G₀W₀@r²SCAN predicts that Y2O2(O2) (space group C2/m) has an offset of the lowest direct bandgap above the fundamental bandgap in one-shot GW before excitonic corrections of 0.17 eV.
G₀W₀@r²SCAN gives the magnesium gallium oxide Mg2Ga2O5 (space group C2/m, #12) an offset of the lowest direct bandgap above the fundamental bandgap in one-shot GW before excitonic corrections of 0.00 eV.
G₀W₀@r²SCAN predicts that Na2HgSiS4 (space group I-4) has an offset of the lowest direct bandgap above the fundamental bandgap in one-shot GW before excitonic corrections of 0.25 eV.
G₀W₀@r²SCAN predicts that Rb2Ge2Si2O7 (space group P-3m1) has an offset of the lowest direct bandgap above the fundamental bandgap in one-shot GW before excitonic corrections of 0.26 eV.
G₀W₀@r²SCAN predicts that the calcium aluminum selenide CaAl2Se4 (space group Cccm, #66) has an offset of the lowest direct bandgap above the fundamental bandgap in one-shot GW before excitonic corrections of 0.09 eV.
G₀W₀@r²SCAN gives α-silver metavanadate (space group C2/c, #15) an offset of the lowest direct bandgap above the fundamental bandgap in one-shot GW before excitonic corrections of 0.22 eV.
G₀W₀@r²SCAN predicts that the potassium yttrium oxide KYO2 (space group R-3m, #166) has an offset of the lowest direct bandgap above the fundamental bandgap in one-shot GW before excitonic corrections of 0.07 eV.
G₀W₀@r²SCAN predicts that lithium hexatitanate (space group C2/m, #12) has an offset of the lowest direct bandgap above the fundamental bandgap in one-shot GW before excitonic corrections of 0.00 eV.
G₀W₀@r²SCAN predicts that monoclinic sodium antimony disulfide (space group C2/c, #15) has an offset of the lowest direct bandgap above the fundamental bandgap in one-shot GW before excitonic corrections of 0.02 eV.
G₀W₀@r²SCAN predicts that ScSBr (space group Pmmn) has an offset of the lowest direct bandgap above the fundamental bandgap in one-shot GW before excitonic corrections of 0.03 eV.
G₀W₀@r²SCAN gives Cl6 Te1 Tl2 (space group R-3, #148) an offset of the lowest direct bandgap above the fundamental bandgap in one-shot GW before excitonic corrections of 0.20 eV.
G₀W₀@r²SCAN predicts that Br1 Cl1 Cs2 F2 (space group I4mm, #107) has an offset of the lowest direct bandgap above the fundamental bandgap in one-shot GW before excitonic corrections of 0.00 eV.
G₀W₀@r²SCAN gives CdZnSi2O6 (space group C2/c) an offset of the lowest direct bandgap above the fundamental bandgap in one-shot GW before excitonic corrections of 0.00 eV.
G₀W₀@r²SCAN predicts that F2 Na2 O5 Ta2 (space group I41md, #109) has an offset of the lowest direct bandgap above the fundamental bandgap in one-shot GW before excitonic corrections of 0.14 eV.
G₀W₀@r²SCAN gives molybdenum trioxide (space group R3c, #161) an offset of the lowest direct bandgap above the fundamental bandgap in one-shot GW before excitonic corrections of 0.09 eV.